Within LAK on r²SCAN geometries, an O atom (bonded to 2 In, 1 Ga and 1 Zn; 2.94 Å from the defect) at an O vacancy holding one H (charge +1; as H on metal; the missing O was bonded to 1 In and 2 Ga; nearest metals Ga at 1.9 Å, Ga at 2.1 Å, In at 2.3 Å, Zn at 2.8 Å and Zn at 3.1 Å) in glassy InGaZnO4 (remark: such values missed their lab check; a learned potential made the glass; includes a lasting rearrangement of the glass) is found to have a NQCC C_Q for ¹⁷O of -1.78 MHz. The reaction O-H* + Ru(tmm)(CO)3 → O-Ru(CO)3(tmm·H)* (Ru(tmm)(CO)3 = tricarbonyl(trimethylenemethane)ruthenium) at a full inhibitor layer of tris(dimethylamino)(methyl)silane (bound by SiMe(NMe2)3 + H* → SiC5H15N2* + C2H7N; 1.4 per nm²), less one molecule per cell, on a-SiO2 (4.1 OH/nm²) (lateral cell area: 1.45 nm²) was studied in r²SCAN+rVV10 (remark: not checked against measurements; one patch of a glass that a learned potential made; the slab has a lower form), where its TS energy relative to separated reactants equals 0.30 eV, its reaction barrier from the adsorbed state equals 1.10 eV, its inhibitor-induced shift in transition-state energy (inhibited minus uninhibited surface, each at its best site) equals 0.14 eV and its ΔE_rxn (separated reactants → adsorbed products) equals -1.24 eV. The intrinsic SF on (111) in Si (Fd-3m, cubic) (n = 2×10²⁰ cm⁻³) was studied in r2SCAN meta-GGA (remark: not checked against measurements), where its planar fault energy equals 56.9 mJ/m². the antipolar o-phase of HfO2 with space group P 2_1/b 2_1/c 2_1/a (Pbca) (polar-phase (001) in-plane lattice, ε_∥ = -2%, this phase in its lowest-energy epitaxial orientation) was studied in r2SCAN meta-GGA (remark: not checked against measurements), where its shortest pseudocubic lattice parameter equals 4.929 Å, its intermediate pseudocubic lattice parameter equals 5.142 Å and its longest pseudocubic axis equals 5.235 Å.